| Crystal | Space group | Functional | Computed largest energy gap near the Fermi level [eV] | Computed E_LUMO − E_HOMO [eV] |
|---|---|---|---|---|
| As4 B1 Ga7 Sb4 | #1 | r2SCAN meta-GGA | 0.208 | 0.208 |
| Al3 As4 Ga4 P3 | #8 | LMBJ | 2.042 | 2.042 |